Computed values

* BaPdO₃ (P6₃cm), at 300 K: DFT-r2SCAN frequency ω at which the normalized cumulative κ_L of 100 nm grains reaches 50% 206 cm⁻¹, frequency ω at which the normalized cumulative κ_L of 100 nm grains reaches 90% 339 cm⁻¹
* scandium carbodiimide (R3̄c), at 300 K: DFT-r2SCAN lattice part of the thermal conductivity along c 9.6 W/(m·K)
* Na₄CdU₃N₈ (R3̄m), Nb_U center, in equilibrium with the phases into which the crystal would decompose: r2SCAN with HSE06 band edges ΔE_f(q = -1) with the Fermi energy at the VBM 1.94 eV
* FeCo₇Ni₂ (P1̄): r2SCAN with spin–orbit coupling Fe orbital magnetic moment (spin quantization axis along [4 3̄ 0]) 0.062 μB, Ni orbital magnetic moment (spin quantization axis along [4 3̄ 0]) 0.046 μB, orbital moment of Fe with magnetisation in the [0.83 1 −0.62] direction 0.049 μB, orbital moment of Ni with magnetisation in the [0.83 1 −0.62] direction 0.047 μB
* Mn₇SnN₂ (P4/mmm): r2SCAN with spin–orbit coupling Sn orbital magnetic moment (spin quantization axis along c) 0.003 μB, orbital moment per Sn atom (M ∥ a) 0.005 μB
* Al₄SnO₇ (Pmn2₁), vanadium-for-Al substitution, site 4b at 0.24 0.67 0.01, in the growth that favours it most: r2SCAN with HSE06 band edges ΔE_f(q = +2) with the Fermi energy at the VBM -2.34 eV, ΔE_f(q = +1) with the Fermi energy at the VBM -1.26 eV, ΔE_f(q = 0) with the Fermi energy at the VBM 0.69 eV, ΔE_f(q = -1) with the Fermi energy at the VBM 5.02 eV, ΔE_f(q = -2) with the Fermi energy at the VBM 9.49 eV, ΔE_f(q = -3) with the Fermi energy at the VBM 14.23 eV
* a-Ti-La-Bi-O (cation ratio Ti:La:Bi = 40:37:23): DFT-r2SCAN (remark: a learned potential made the glass) static relative permittivity ε_r 26.121
* trineptunium octoxide (Cmmm): DFT-r2SCAN calculated direct band gap 0.90 eV
* BaSrMnCu₂As₂O₂ (I4mm): r2SCAN with spin–orbit coupling Mn orbital magnetic moment (spin quantization axis along c) -0.009 μB, orbital moment per Mn atom (M ∥ a) 0.003 μB
* Fr₅AuH₄ (Immm), 197Au Mössbauer effect: r2SCAN+rVV10 quadrupole splitting (QS) at the Au site 0.24 mm/s, main component V_zz of the EFG tensor at Au 2.24 ×10²¹ V/m², asymmetry parameter η of the Au EFG tensor 0.20
* Rb₂NaEuCl₆ (Fm3̄m): r2SCAN+rVV10 shifted to the HSE06 gap photon energy hν at the 10 per micron onset of direct absorption 2.94 eV
* SrCrN₃ (Cmcm): r2SCAN with spin–orbit coupling MAE density 0.014 MJ/m³, anisotropy energy E_ani 0.0059 meV per magnetic atom
* Y₄PtBi (P2₁/m): DFT-r2SCAN DOS(E_F) 0.44 per eV per atom
* Li₂PbHgF₈ (C2/m): DFT-r2SCAN main component V_zz of the EFG tensor at Hg -33.5 ×10²¹ V/m², asymmetry parameter η of the Hg EFG tensor 0.71, absolute value of the nuclear quadrupole coupling constant of mercury 314 MHz, highest NQR transition frequency for Hg 170 MHz
* RbAu₃Se₂ (P3̄m1): r2SCAN+rVV10 absolute value of the nuclear quadrupole coupling constant of gold 499 MHz, highest NQR transition frequency for Au 250 MHz
* Sn₃W(PO₄)₆ (R3), at 300 K: DFT-r2SCAN 4ph percentage of the scattering rate of heat-carrying modes 14, percentage of κ_lat carried by phonon coherences 34